Si(110) slab with a single H atom adsorbed on every top-layer atom, loss peak (mostly the Si-H stretch of SiH bonded to three Si) in the infrared difference spectrum (after less before, reacting groups only, field normal to the surface, 20 cm-1 line width) of the step Si-H* + HfCl4 → Si-HfCl3* + HCl, A_cell = 1.3 nm²; r²SCAN+rVV10 (remark: the product may have lower forms); harmonic wavenumber 2145 cm-1
hydroxylated m-HfO2(-111) with 2.3 terminal and 2.3 bridging OH groups per nm², band of the bend of OH bonded to two Hf (the higher in wavenumber of 2 such; one mode per cell) at the reacting site after the step O-H* + O-HfCl3* → (O)2HfCl2* + HCl (earlier: HfCl4 binds at O-H and loses Cl as HCl), A_cell = 1.3 nm²; PBEsol (remark: such values missed their lab check in r2SCAN+rVV10; the product may have lower forms); harmonic wavenumber 1127 cm-1
2H-tungsten diselenide, N_{Se}–H_{i} center, 2H polytype, at the measured lattice, charge 0, C3v symmetry, local vibrational mode: the highest of 5, mainly a stretch of N-H; r²SCAN; harmonic wavenumber 3460 cm-1; harmonic wavenumber (D in place of the defect's H) 2532 cm-1; harmonic wavenumber (¹⁵N in place of ¹⁴N at the defect's N) 3452 cm-1
gaseous ReBr2⁻, quintet, anion of: rhenium dibromide; ωB97X-D3(BJ); harmonic wavenumber (mode 1 of 4 in ascending order) 60 cm-1; harmonic wavenumber (mode 2 of 4 in ascending order) 61 cm-1; harmonic wavenumber (mode 3 of 4 in ascending order) 209 cm-1; harmonic wavenumber (mode 4 of 4 in ascending order) 250 cm-1